Calculated properties

DD-RSH-CAM run on Sc6ZnGeN8 [P-42m], substitutional C impurity at the N site (C_N) (next to 1 Ge and 3 Sc), substitution level 1/16 finished: calculated widest gap near the Fermi level = 2.153 eV, calculated gap between filled and empty levels = 2.153 eV, net spin moment of the cell = 1 μB, largest spin moment on one atom = 0.504 μB
PET-OMAD-S (machine-learned potential) run on Ta2WMo6 [C2/m] finished: bulk modulus = 247 GPa
DFT-HSE06 run on (11-20)-oriented LaTlSeTe surface [R3m], 8.9 Å thick layer finished: calculated smallest direct gap = 2.580 eV
r²SCAN+rVV10 run on Fe8Ga [I4/mmm], neutral Ga-on-Fe antisite (Ga_Fe) (14-fold site), simulation box of 27 atoms finished: density of states within about 0.4 eV of the Fermi level = 0.595 states/eV per atom, spin polarisation near the Fermi level = -42.93 %, net spin moment of the cell = 59.85 μB, largest spin moment on one atom = 2.805 μB
DFT-r2SCAN run on alpha-AgGaO2 [R-3m], Mo substituting for Ga, 1 in 7 finished: substitution energy = 1.26 eV
r²SCAN+D3(BJ) run on V3Ta2NbC6 [P4mm], neutral V vacancy (site 3 of 3), 48-atom cell finished: density of states within about 0.4 eV of the Fermi level = 0.399 states/eV per atom
DFT-r2SCAN run on (10-10)-oriented Cu5In surface [P-62m], 7.9 Å thick layer finished: surface energy = 1.61 J/m²
PET-OMat-S (machine-learned potential) run on (0001)-oriented Co surface [P6/mmm], 8.8 Å thick layer finished: surface energy = 2.70 J/m² [measured: Co (phase not stated): mean surface energy 2.282 J/m² (high temperature, printed temperature unit doubtful)]